Calculated properties

Task: estimate the r2SCAN result for a (1 0 -1)-oriented surface of Ni4P16V (C2/c, no. 15) (P-terminated, with Ni and 3 P beneath).
Answer: surface energy γ 0.9 J/m2

Task: estimate the r2SCAN result for a (0 1 1)-oriented surface of BCsNa2O3 (Pmmn, no. 59) (CsNa-terminated, with O beneath).
Answer: surface energy γ 0.4 J/m2

Q: What does r2SCAN give for a (0001)-oriented surface of CrNb4S8 (P63/mmc, no. 194) (terminated by half a layer of Cr, with 4 S beneath)?
A: The surface energy γ is 0.6 J/m2.

Task: estimate the r2SCAN result for a (1 1 0)-oriented surface of GdAlO3 (gadolinium aluminate) (Imma, no. 74) (terminated by half a layer of GdO, with O beneath).
Answer: surface energy γ 1.9 J/m2

Task: estimate the r2SCAN result for a (0 1 0)-oriented surface of Ca2RuO4 (dicalcium ruthenate) (P21/c, no. 14) (O-terminated, with O and Ca2Ru beneath).
Answer: surface energy γ 1.1 J/m2

Q: What does r2SCAN give for a (1 0 0)-oriented surface of Hf2N3Y2 (C2/m, no. 12) (terminated by half a layer of N, with Y beneath)?
A: The surface energy γ is 2.3 J/m2.

Task: estimate the r2SCAN result for a (1 1 0)-oriented surface of B2 TlYb (TlYb-terminated, with TlYb beneath).
Answer: surface energy γ 0.8 J/m2

Q: What does r2SCAN give for the (001) surface of CuIn2PS2 (I-4m2) (ending in half a plane of Cu over S)?
A: The surface energy γ is 0.3 J/m2.

Task: estimate the r2SCAN result for the (100) surface of Ti3O5 (C2/m) (ending in 2 O over 2 Ti).
Answer: surface energy γ 1.1 J/m2

Task: estimate the r2SCAN+rVV10 result for a (1 0 0)-oriented surface of CO2 (carbon dioxide) (P42/mnm, no. 136) (O-terminated, with C beneath).
Answer: surface energy γ 0.1 J/m2

Task: estimate the r2SCAN result for a (0 0 1)-oriented surface of Ba9Ge4O (I4/m, no. 87) (Ba9Ge4O-terminated, with Ba9Ge4O beneath).
Answer: surface energy γ 0.5 J/m2

Task: estimate the r2SCAN result for a (1 0 1)-oriented surface of B2RuTm (Pnma, no. 62) (TmRu-terminated, with Tm beneath).
Answer: surface energy γ 2.0 J/m2

Task: estimate the r2SCAN result for a (1 5 1)-oriented surface of La3Sn7 (Cmmm, no. 65) (LaSn-terminated, with 2 Sn, LaSn and 2 Sn beneath).
Answer: surface energy γ 0.7 J/m2

Q: What does r2SCAN+rVV10 give for a (11-20)-oriented surface of ordered Mg0.5Cd0.5Se (R3m, no. 160) (MgCdSe2-terminated, with MgCdSe2 beneath)?
A: The surface energy γ is 0.6 J/m2.

Task: estimate the r2SCAN+rVV10 result for a (4 0 -1)-oriented surface of SbSe6Te2 (C2/m, no. 12) (Se-terminated, with Te, Se, Se and Sb beneath).
Answer: surface energy γ 0.3 J/m2

Task: estimate the r2SCAN result for the (100) surface of BiIrSe (P213) (ending in BiSe over Ir).
Answer: surface energy γ 1.0 J/m2

Q: What does r2SCAN give for a (1 0 -1)-oriented surface of double perovskite NbO6ScSr2 (P21/c, no. 14) (O-terminated, with O and O beneath)?
A: The surface energy γ is 1.3 J/m2.

Q: What does r2SCAN give for a (1 0 0)-oriented surface of A15 AuV3 (terminated by half a layer of V, with V2Au beneath)?
A: The surface energy γ is 2.4 J/m2.

Task: estimate the r2SCAN result for the (110) surface of Li4Ga3Si3O12Br (P-43n) (ending in half a plane of Li2Br over O).
Answer: surface energy γ 1.0 J/m2

Q: What does r2SCAN+U give for a (1 1 0)-oriented surface of perovskite potassium nickel trifluoride (Pm-3m, no. 221) (terminated by half a layer of F, with KNiF beneath)?
A: The surface energy γ is 0.8 J/m2.

Task: estimate the r2SCAN result for a (0 0 1)-oriented surface of B19 PdTi (Pmma, no. 51) (Pd-terminated, with Ti beneath).
Answer: surface energy γ 1.7 J/m2

Q: What does r2SCAN give for a (0 0 1)-oriented surface of GePdTi (Pnma, no. 62) (Pd-terminated, with Ge beneath)?
A: The surface energy γ is 1.9 J/m2.

Q: What does r2SCAN give for a (1 0 0)-oriented surface of Co4Ga3Ge (P4/mmm, no. 123) (terminated by half a layer of Co, with Ga3Ge beneath)?
A: The surface energy γ is 2.0 J/m2.

Task: estimate the r2SCAN result for a (0 0 1)-oriented surface of BaCu2Sb2 (I4/mmm, no. 139) (terminated by half a layer of Ba, with Sb beneath).
Answer: surface energy γ 0.7 J/m2

Q: What does r2SCAN give for the (101) surface of PtP2O6 (Pmna) (ending in half a plane of O over O and P)?
A: The surface energy γ is 0.9 J/m2.

Task: estimate the r2SCAN result for a (1 0 -1)-oriented surface of wollastonite (calcium metasilicate) (P-1, no. 2) (terminated by O (out of Ca2O), with 2 Ca (out of Ca2O) and O beneath).
Answer: surface energy γ 0.9 J/m2

Task: estimate the r2SCAN result for a (1 0 0)-oriented surface of ordered Sn0.5Si0.5F3 (Fm-3m, no. 225) (F-terminated, with SnSiF4 beneath).
Answer: surface energy γ 0.1 J/m2

Q: What does r2SCAN+rVV10 give for a (0001)-oriented surface of F2O6P2Ti (P-3, no. 147) (F-terminated, with P beneath)?
A: The surface energy γ is 0.1 J/m2.

Q: What does r2SCAN give for a (1 0 -1)-oriented surface of alpha-gadolinium metaborate (terminated by 2 O, with B beneath)?
A: The surface energy γ is 0.5 J/m2.

Task: estimate the r2SCAN+rVV10 result for the (10-119) surface of Sb16Se3 (R-3m) (ending in Sb16Se3 over Sb16Se3).
Answer: surface energy γ 0.5 J/m2

Task: estimate the r2SCAN+rVV10 result for a (0 1 0)-oriented surface of In2(C2O4)(SeO3)2·4H2O (P-1, no. 2) (H-terminated, with O beneath).
Answer: surface energy γ 0.2 J/m2

Task: estimate the r2SCAN result for the (0001) surface of CaScIrO6 (P-31c) (ending in half a plane of Ca over 3 O).
Answer: surface energy γ 0.7 J/m2